crystal & case & functional & remark & result \\
\hline
α-cristobalite SiO2(101) surface with 4.9 single silanol groups per nm² & band of the Si-O stretch of OH bonded to Si (mixed with the bend of OH bonded to Si; motion of the slab's own bonds; 3 modes per cell) at the reacting site before the step O-H* + SiPh(OMe)3 → O-SiPh(OMe)2* + MeOH, slab model with a cell area of 1.6 nm² & GGA-PBEsol & such values missed their lab check in r2SCAN+rVV10 & intensity-weighted centroid of the harmonic frequencies 893 cm-1 \\
silicon-I & B–C defect pair (B_Si–C_i), charge +1, C3v symmetry, local vibrational mode: the highest of 2, mainly a stretch of C-B & RPBE at r2SCAN's lattice & the structure may be metastable in r2SCAN & harmonic wavenumber for a supercell of 64 lattice sites with single-k-point sampling 1376 cm-1 \\
AlN(10-10) with NH2 and H coadsorbed one per site on all first-layer Al and N atoms respectively & band of the N-H stretch of weakly hydrogen-bonded NH bonded to three Al (one mode per cell) at the reacting site after the step N-H* + HfCl4 → N-HfCl3* + HCl, slab model with a cell area of 0.9 nm² & GGA-PBEsol & the product may have lower forms & ω_harm 3206 cm-1 \\
otherwise H-passivated (11-20) surface of 4H-SiC & band of the umbrella of SiH3 bonded to C (mixed with the bend of SiH bonded to three C; one mode per cell) at the reacting site after the step SiH4(g) → SiH3* + H* (at two bonded surface atoms (bare Si and bare C)), slab model with a cell area of 1.1 nm² & r2SCAN+rVV10 & the product may have lower forms & ω_harm 987 cm-1; vibrational wavenumber in the harmonic approximation with hydrogen exchanged for deuterium 718 cm-1 \\